| Compound | System | Theory | Remark | Result |
|---|---|---|---|---|
| α-cristobalite SiO2(101) with 4.9 single silanols per nm² | etch step (*CH2)SiF3 + H2O(g) → *CH3 + SiF3(OH)(g) (H2O breaking the last Si-C back bond), 1.63 nm² cell | transition-state theory on HSE06-D3(BJ)//r2SCAN+rVV10 with a ωB97M-V cluster correction | r2SCAN+rVV10 missed its lab check on barriers | common logarithm of the rate in s⁻¹ per empty site for crossing the barrier from the gas at 1 Torr and 25 °C -24.5; common logarithm of the rate in s⁻¹ per empty site for crossing the barrier from the gas at 1 Torr and 250 °C -13.4; common logarithm of the rate in s⁻¹ per empty site for crossing the barrier from the gas at 1 Torr and 600 °C -7.4; log10 of the forward rate constant (s⁻¹) at 25 °C, starting from the adsorbed reactant -23.1; log10 of the forward rate constant (s⁻¹) at 250 °C, starting from the adsorbed reactant -8.4; log10 of the forward rate constant (s⁻¹) at 600 °C, starting from the adsorbed reactant -0.7 |
| Ge(100)-(2×1), with one H on each dimer atom | etch step (*Ge)2(*GeH)Ge(CH3) + H2O(g) → (*Ge)2Ge(CH3)(OH) + *GeH2 (H2O breaking the Ge-Ge dimer bond), 1.28 nm² cell | transition-state theory on rev-vdW-DF2//r2SCAN+rVV10 | r2SCAN+rVV10 missed its lab check on barriers | common logarithm of the rate in s⁻¹ per empty site for crossing the barrier from the gas at 1 Torr and 25 °C -15.6; common logarithm of the rate in s⁻¹ per empty site for crossing the barrier from the gas at 1 Torr and 250 °C -7.8; common logarithm of the rate in s⁻¹ per empty site for crossing the barrier from the gas at 1 Torr and 600 °C -3.6; log10 of the forward rate constant (s⁻¹) at 25 °C, starting from the adsorbed reactant -9.5; log10 of the forward rate constant (s⁻¹) at 250 °C, starting from the adsorbed reactant -0.7 |
| amorphous Si₂N₂O with surface concentrations [NH₂] = 1.7 nm⁻², [OH] = 3.4 nm⁻² and [NH] = 3.4 nm⁻² | etch step (*N)(*O)2Si(NH2) + H2O(g) → (*N)(*O)2Si(OH) + NH3(g) (H2O replacing NH2), reacting Si: initial d(Si-O) = 1.63, 1.64 Å, d(Si-N) = 1.71, 1.72 Å, 1.71 Å bond broken, 1.18 nm² supercell | transition-state theory on RPBE//r2SCAN+rVV10 | r2SCAN+rVV10 missed its lab check on barriers; its edge-sharing tetrahedra may be unusually reactive; one patch of a glass that a learned potential made; one site of one small amorphous model; the surface is metastable, as it has a lower form | common logarithm of the rate in s⁻¹ per empty site for crossing the barrier from the gas at 1 Torr and 250 °C -7.9; common logarithm of the rate in s⁻¹ per empty site for crossing the barrier from the gas at 1 Torr and 600 °C -4.1; log10 of the forward rate constant (s⁻¹) at 25 °C, starting from the adsorbed reactant -7.0; log10 of the forward rate constant (s⁻¹) at 250 °C, starting from the adsorbed reactant 1.6 |
| bilayer-stepped 4H-SiC(0001), otherwise H-saturated | reaction H(g) + CH3* → CH4(g) (abstraction by a radical) at a surface C atom at a step's edge, neighbouring C atom carrying H, lateral cell area 2.62 nm² | transition-state theory on ωB97M-V//r2SCAN+rVV10 | r2SCAN+rVV10 missed its lab check on barriers | lg(r/s⁻¹) per free surface site, gas → TS, 1 Torr, 1100 °C 0.9; lg(r/s⁻¹) per free surface site, gas → TS, 1 Torr, 1350 °C 1.6; lg(r/s⁻¹) per free surface site, gas → TS, 1 Torr, 1600 °C 2.1 |
| otherwise H-saturated Si(001)(2×1) containing rebonded SB steps | reaction BCl3(g) → BCl2* + Cl* (dissociative adsorption) at the two atoms of the upper terrace's last dimer (bare Si and bare Si), lateral cell area of 4.73 nm² | transition-state theory on rev-vdW-DF2//r2SCAN+rVV10 | r2SCAN+rVV10 missed its lab check on barriers; a bare dimer is flat rather than buckled in some state; a barrierless path may exist | lg(r/s⁻¹) per free surface site, gas → TS, 1 Torr, 400 °C 4.0; lg(r/s⁻¹) per free surface site, gas → TS, 1 Torr, 600 °C 3.7; lg(r/s⁻¹) per free surface site, gas → TS, 1 Torr, 800 °C 3.5; lg(r/s⁻¹) per free surface site, gas → TS, 1 Torr, 1000 °C 3.5 |
| bare monoclinic WO3(001) | etch step Br2(g) → Br (on 1 O) + Br (on 1 W) (Br2 breaking its Br-Br bond), 1.08 nm² cell | transition-state theory on HSE06-D3(BJ)//r2SCAN+rVV10 | not checked against measurements | log10 of the pseudo-first-order rate constant in s⁻¹ per free site, from the gas at 1 Torr and 25 °C -22.4; log10 of the pseudo-first-order rate constant in s⁻¹ per free site, from the gas at 1 Torr and 250 °C -12.2; log10 of the pseudo-first-order rate constant in s⁻¹ per free site, from the gas at 1 Torr and 600 °C -6.6; base-10 logarithm of the forward rate constant in s⁻¹ at 25 °C, with the adsorbed state as the initial state -21.6; base-10 logarithm of the forward rate constant in s⁻¹ at 250 °C, with the adsorbed state as the initial state -7.3; base-10 logarithm of the forward rate constant in s⁻¹ at 600 °C, with the adsorbed state as the initial state 0.3 |
| β-Si₃N₄(0001) (F: 6.0 nm⁻², NH: 6.0 nm⁻²) | etch step (*N)2SiF2 + COF2(g) → (*N)SiF3 + *N(COF) (COF2 breaking the Si-N back bond; once the site has reacted with 1 HF; the site also has a dative bond to *NH2), 1.50 nm² slab model | transition-state theory on HSE06-D3(BJ)//r2SCAN+rVV10 | r2SCAN+rVV10 missed its lab check on barriers | common logarithm of the rate in s⁻¹ per empty site for crossing the barrier from the gas at 1 Torr and 25 °C -25.1; common logarithm of the rate in s⁻¹ per empty site for crossing the barrier from the gas at 1 Torr and 250 °C -14.4; common logarithm of the rate in s⁻¹ per empty site for crossing the barrier from the gas at 1 Torr and 600 °C -8.5; log10 of the forward rate constant (s⁻¹) at 25 °C, starting from the adsorbed reactant -17.3; log10 of the forward rate constant (s⁻¹) at 250 °C, starting from the adsorbed reactant -5.5 |
| fluorinated (0001)-oriented alpha-phase Al₂O₃, fluorine areal density 15.3×10¹⁴ cm⁻² | ligand transfer F* + SiCl4 → Cl* + SiFCl3, which hands Cl to a top Al atom (originally bonded to 3 O and 3 F; already with 2 Cl in place of as many F), A = 1.37 nm² per surface cell | transition-state theory on rev-vdW-DF2//r2SCAN+rVV10 | r2SCAN+rVV10 missed its lab check on barriers; a higher saddle may lie on the way; a lower path may exist; a surface atom is also pulled from its site | log10 of the pseudo-first-order rate constant in s⁻¹ per free site, from the gas at 1 Torr and 150 °C -22.7; log10 of the pseudo-first-order rate constant in s⁻¹ per free site, from the gas at 1 Torr and 250 °C -17.8; log10 of the pseudo-first-order rate constant in s⁻¹ per free site, from the gas at 1 Torr and 350 °C -14.4; base-10 logarithm of the forward rate constant in s⁻¹ at 150 °C, with the adsorbed state as the initial state -14.8; base-10 logarithm of the forward rate constant in s⁻¹ at 250 °C, with the adsorbed state as the initial state -9.4; base-10 logarithm of the forward rate constant in s⁻¹ at 350 °C, with the adsorbed state as the initial state -5.7 |
| Cl-terminated Si₀.₅Ge₀.₅(100)-(2×1) surface with one Cl per dimer atom | etch step (*Si)GeCl3 + Cl(g) → *Si• + GeCl4(g) (Cl• breaking the last Ge-Si back bond, from the Ge side; once the site has reacted with 2 Cl2), Ge site with initial d(Ge–Cl) = 2.17, 2.17, 2.17 Å and d(Ge–Si) = 2.52 Å, 1.22 nm² supercell | transition-state theory on HSE06-D3(BJ)//r2SCAN+rVV10 | this method missed its lab check on barriers; includes the strain of a crowded layer; one random arrangement of the alloy; semilocal DFT tends to lower or remove radicals' barriers; without the halogen atom's spin-orbit coupling | log10 of the pseudo-first-order rate constant in s⁻¹ per free site, from the gas at 1 Torr and 25 °C 1.0; log10 of the pseudo-first-order rate constant in s⁻¹ per free site, from the gas at 1 Torr and 250 °C 2.4; log10 of the pseudo-first-order rate constant in s⁻¹ per free site, from the gas at 1 Torr and 600 °C 3.2 |
| Cl/Ge(001)-(2×1) | reaction SiH2Cl2(g) + Cl* → H* + SiHCl3(g) (exchange with a surface group; the two bonds swap partners) at a surface Sn atom next to Ge, lateral cell area of 2.56 nm² | transition-state theory on RPBE//r2SCAN+rVV10 | not checked against measurements | lg(r/s⁻¹) per free surface site, gas → TS, 1 Torr, 300 °C -16.1; lg(r/s⁻¹) per free surface site, gas → TS, 1 Torr, 400 °C -13.5; lg(r/s⁻¹) per free surface site, gas → TS, 1 Torr, 500 °C -11.7 |
| clean GaAs(110) surface | reaction PH3(g) → PH2* + H* (dissociative adsorption; PH2 goes to the Ga atom and H to the As atom) at two top atoms that face each other across a trough (bare Ga and bare As), lateral cell area of 1.35 nm² | transition-state theory on r2SCAN+rVV10 | this method missed its lab check on barriers | lg(r/s⁻¹) per free surface site, gas → TS, 1 Torr, 400 °C 3.3; lg(r/s⁻¹) per free surface site, gas → TS, 1 Torr, 550 °C 3.2; lg(r/s⁻¹) per free surface site, gas → TS, 1 Torr, 700 °C 3.1; base-10 logarithm of the rate constant (s⁻¹) at 400 °C, with the adsorbed state as the initial state 7.9; base-10 logarithm of the rate constant (s⁻¹) at 550 °C, with the adsorbed state as the initial state 8.7; base-10 logarithm of the rate constant (s⁻¹) at 700 °C, with the adsorbed state as the initial state 9.3 |
| LaF₃(0001) surface | ligand transfer F* + SiFCl3 → Cl* + SiF2Cl2, which hands Cl to a top La atom (originally bonded to 9 F), A = 1.33 nm² per surface cell | transition-state theory on HSE06-D3(BJ)//r2SCAN+rVV10 | r2SCAN+rVV10 missed its lab check on barriers; a lower path may exist; other bonds change too | log10 of the pseudo-first-order rate constant in s⁻¹ per free site, from the gas at 1 Torr and 250 °C 4.4; log10 of the pseudo-first-order rate constant in s⁻¹ per free site, from the gas at 1 Torr and 350 °C 3.8; base-10 logarithm of the forward rate constant in s⁻¹ at 150 °C, with the adsorbed state as the initial state 8.3; base-10 logarithm of the forward rate constant in s⁻¹ at 250 °C, with the adsorbed state as the initial state 9.1; base-10 logarithm of the forward rate constant in s⁻¹ at 350 °C, with the adsorbed state as the initial state 9.7 |